Computed values

Within PBEsol, a defect pair of Cl at the Se position and a vacant Se site in 2H-tungsten(IV) selenide (2H, expt. lattice constants, q = -1, Cs defect symmetry) is found to have a mean separation of the defect's chlorine atom from 3 neighbouring tungsten atoms of 2.412 Å.